Compound; Space group; Theory; Remark; Enthalpy of mixing ΔH_mix from the P-6m2 end members AlBNAs and AlBNSb [meV per atom]
Al4B4N4Sb3As; No. 187; PET-MAD-S 1.6+D3(BJ) (machine-learned potential); doubtful: the cell and its end members may not have kept one structure; -2.284